| formula | space group | method | computed band gap [eV] |
|---|---|---|---|
| monoclinic ordered Ta₀.₂₅Nb₀.₇₅P | Pm, No. 6 | r²SCAN | 0.00 |